DFT (r2SCAN) gives BaCl18Nb6Y (space group R3, no. 146) a magnetic moment of 0.04 Bohr magnetons per atom.